{"compound": "BiCu2O3", "space_group": "P21/c", "method": "DFT-PBEsol", "elastic Debye temperature [K]": 235.7}
{"compound": "NiB", "space_group": "Pnma", "method": "DFT-r2SCAN", "elastic Debye temperature [K]": 685.4}